DFT results

PET-OMat-S (machine-learned potential) gives the (101) surface of ZrNb4Mn5 [P4/mmm] (9.0 Å film) a surface formation energy of 2.54 J m-2.
rev-vdW-DF2 gives a neutral vacancy on the Pt sublattice (V_Pt) (site 2 of 2) in HfPt3Se8 [P-3m1, trigonal] (36-atom simulation cell, with respect to the elemental phases) a formation energy E_f of 2.68 eV.
HSE gives Zr2PdNiCu2Ga2 [P-4m2] an average DOS within approximately ±0.4 eV of the Fermi level of 0.288 states/eV per atom.
PET-MAD-S 1.6 (machine-learned potential) predicts that KLiHgF6 [P312, trigonal] (remark: without LO-TO splitting) has a maximum zone-center phonon frequency (no LO-TO splitting) of 467 cm^-1.
r²SCAN gives the (001) face of Sc2IrO6 [P42/mnm, tetragonal] (18.7 Å thin film) a surface formation energy of 1.62 J m-2.
rVV10 predicts that a sheet of CaOCl [C2/m] (2 layers) has a theoretical E_g^dir of 2.897 eV.
optB88-vdW gives the (110) surface of Cr2Co [I4/mmm] (8.5 Å film) (remark: doubtful: it includes the strain energy of another functional's geometry) a surface formation energy of 3.53 J m-2.
v2-sregTM predicts that the (110) surface of Zr3Ga7 [C2/m] (7.7 Å film) has a theoretical E_g of 0.00 eV.
SevenNet-l3i5 (machine-learned potential) predicts that BiAsTe3 [P21/m, monoclinic] has a B_0 of 19 GPa.
HSE predicts that Ni7RhPd2 [C2, monoclinic] has a net magnetization of 0.82 μB per atom.
GGA-PBEsol gives a neutral In antisite on the Ga site (In_Ga) (site 3 of 5) in In2Ga5AlP8 [P3m1, trigonal] (48-atom simulation cell) a theoretical widest gap in the density of states around E_F of 0.653 eV and a theoretical energy of the lowest unoccupied state relative to the highest occupied state of 0.653 eV.
GGA-PBEsol gives SrCa3Ge2O8 [Amm2, orthorhombic] (remark: doubtful: it relaxed to a cell whose proportions differ from the given one's by over 8%) a hole effective mass (harmonic mean over directions) of 1.248 m_0 and a ΔE_mix vs. I4/mmm Ca2GeO4 and I4/mmm Sr2GeO4 of 9.043 meV atom⁻¹.